First-principles data

formula  theory  remark  depth of the deepest binding site below the free-atom energy (positive if bound) [eV]  transition-state energy relative to the isolated atom, for passage through the sheet [eV]  energy of the lowest-energy site referenced to the adatom on the pristine sheet [eV]  energy of the penetration transition state referenced to the adatom on the pristine sheet [eV]
one lithium atom on free-standing monolayer 1H-WSe₂ with a vacancy of one tungsten and all its six selenium neighbours  HSE06+rVV10 on r2SCAN+rVV10 geometries  the same calculation in r2SCAN+rVV10 missed its lab check; the empty opening is metastable  3.34  -3.25  -2.16  -2.07